When La2RhSn4(010) surface (space group Amm2) (11.5 Å thick film) is calculated with r²SCAN (remark: doubtful: the cell's symmetry or starting geometry may have kept it from a lower structure), the vacuum work function is 3.68 eV.
When YNbSn(100) surface (space group P4/nmm) (10.4 Å thick film) is calculated with MS1, the calculated electronic band gap is 0.00 eV.
When Ag5Cu4(101) surface (space group I4/mmm) (11.3 Å thick film) is calculated with EAM (force field), the specific surface energy is 1.26 J m⁻².
When a neutral Cr-on-Rh antisite (next to 2 Cr and 10 Rh) in CrRh8 (space group I4/mmm) (27-atom cell, Rh-rich) is calculated with PET-OMat-S (machine-learned potential) (remark: doubtful: the cells may differ in a second way, such as a distortion that only some of them made, so their differences needn't come from the stated change), the ΔE_f is 0.30 eV.